First-principles data

- Rb2Cd2SSe2(110) slab [C2/m], 8.1 Å thick: HISS calculated bandgap 3.07 eV
- ScCoC2, (100) film, about 12 Å thick, with Ir for the outermost Co: HISS calculated bandgap 0.00 eV
- Ni3InAl2(110) slab [P4/mmm], 8.3 Å thick: r2SCAN calculated bandgap 0.00 eV
- Co3Zn [P-6m2]: HSE06 calculated bandgap 0.00 eV
- AgSO4 [I-4], (100) surface, 8.8 Å film: HSEsol calculated bandgap 0.00 eV
- Ba2ScTiO6 [Fm-3m]: HSE06 calculated bandgap 0.00 eV
- SrMgIrO6 [P312], (11-20) surface, 7.8 Å film: HSE06 calculated bandgap 0.00 eV
- In8Al(100) slab [I4/mmm], 20.3 Å thick: HISS calculated bandgap 0.00 eV